r²SCAN+rVV10 run on BaAuCrTe3 (P21/m, #11) finished: Te 5s orbital occupancy per atom = 1.8, centre of gravity of the occupied Te 5s states with respect to the top of the valence band = -11.61 eV, Te 5p orbital occupancy per atom = 4.8, centre of gravity of the occupied Te 5p states with respect to the top of the valence band = -3.12 eV
DFT-r2SCAN run on Zr2NiPdCu2Al2 (P-4m2, #115) finished: ħω_p = 3.50 eV, vF,rms = 4.39 ×10⁵ m/s, resistivity–mean free path product (ρλ) = 18.4 ×10⁻¹⁶ Ω m², minimum plasma frequency = 3.44 eV, highest plasma frequency ωp in any direction = 3.52 eV, ρ × λ (best axis) = 18.1 ×10⁻¹⁶ Ω m²
DFT-r2SCAN run on MgAg3Zn (C2/c) finished: mean Bader atomic volume of magnesium = 6.0 Å3, mean Bader atomic volume of silver = 20.7 Å3, mean Bader atomic volume of zinc = 15.7 Å3
DFT-r2SCAN run on TiAl (Pmma) finished: average Bader charge of Ti = 0.73 e, average Bader charge of Al = -0.73 e